## hexagonal Li₂SeO [P6̄m2]
PBE results
lattice constant a: 3.782 Å
lattice constant c: 9.124 Å
density: 3.198 g/cm³
mean distance to the nearest neighbour: 2.232 Å

## ReWS₄, freestanding sheet, +1% in-plane uniaxial strain perpendicular to the shortest lattice vector
LDA results
lattice constant a: 3.060 Å
lattice constant b: 5.468 Å
mean distance to the nearest neighbour: 2.367 Å
height between the outermost atoms: 3.274 Å
shortest distance from S to its first shell of neighbours: 2.353 Å
longest distance from S to its first shell of neighbours: 2.433 Å

## rhombohedral ordered CdSe₀.₅Te₀.₅ [R3m], (0001) biaxial strain, ε = -1%
PBE results
energy relative to the unstrained cell: 1.454 meV/atom
mean in-plane stress, positive in tension: -0.716 GPa

## cubic AlSb [Pa3̄]
WC results
remark: doubtful: it includes the strain energy of another functional's geometry
energy relative to the P1 structure: -128.3 meV/atom